[r2SCAN meta-GGA] Sc₃O in #182: log moment slope with log volume = -0.38, hydrostatic bulk modulus = 91.1 GPa
[r2SCAN meta-GGA] YRh₃Cu₂ in #191: log moment slope with log volume = 18.7, hydrostatic bulk modulus = 166 GPa
[r2SCAN meta-GGA] Nb₂Co₆B in #225: log moment slope with log volume = 6.37, hydrostatic bulk modulus = 216 GPa
[r2SCAN meta-GGA] Ta2Mn3Sn in P63/mmc: log moment slope with log volume = 1.49, hydrostatic bulk modulus = 133 GPa
[r²SCAN+U] Co₂Pd₂O₇ in #227: log moment slope with log volume = 1.07, hydrostatic bulk modulus = 179 GPa
[r2SCAN meta-GGA] YMn4S8 in R-3m: log moment slope with log volume = 0.41, hydrostatic bulk modulus = 49.6 GPa
[r2SCAN meta-GGA] CaLaRu₆B₄ in #47: log moment slope with log volume = 9.29, hydrostatic bulk modulus = 216 GPa
[r2SCAN meta-GGA] LaMnFeP₂ in #119: log moment slope with log volume = 1.18, hydrostatic bulk modulus = 78.0 GPa
[r2SCAN meta-GGA] HfTiIn₂ in #123: log moment slope with log volume = 2.65, hydrostatic bulk modulus = 101 GPa
[r2SCAN meta-GGA] Ti₃Ni₃Pt₂ in #47: log moment slope with log volume = 1.88, hydrostatic bulk modulus = 202 GPa
[r2SCAN meta-GGA] FeRh₄Zn₂In in #123: log moment slope with log volume = 0.52, hydrostatic bulk modulus = 193 GPa
[r2SCAN meta-GGA] Zr2AgAl3 in R-3m: log moment slope with log volume = 0.99, hydrostatic bulk modulus = 121 GPa
[r2SCAN meta-GGA] Co₂FeGe in #123: log moment slope with log volume = 0.43, hydrostatic bulk modulus = 198 GPa
[r2SCAN meta-GGA] ZnNi₅Se₈ in #216: log moment slope with log volume = 2.62, hydrostatic bulk modulus = 82.5 GPa
[r²SCAN+U] GeV2O6 in P-1: log moment slope with log volume = 0.41, hydrostatic bulk modulus = 132 GPa
[r2SCAN meta-GGA] Mn2FeAl in P4mm: log moment slope with log volume = 0.85, hydrostatic bulk modulus = 99.8 GPa